Simulation summary

Mg4VO5 [I4/m, no. 87] by HSE06 hybrid DFT (remark: not the ground state) => lowest optical phonon at the zone centre (negative if imaginary) 270.3 cm⁻¹